At the DFT-PBEsol level, IrB2 (space group Pmmn, No. 59) shows a N(E) within ~0.4 eV of E_F of 0.279 states/eV per atom.
According to hybrid DFT (HSE06), a sodium substitutional on calcium in SrCaCuGe2Si (space group Fmmm, No. 69) (sublattice concentration 1/4) has a N(E) within ~0.4 eV of E_F of 0.199 states/eV per atom.
According to BEEF-vdW, Ti2CPb (space group C2/m) has a N(E) within ~0.4 eV of E_F of 0.652 states/eV per atom.
According to rMS-RPBEl, Ga12Al6ON14As3 (space group P31m) has a N(E) within ~0.4 eV of E_F of 0.141 states/eV per atom.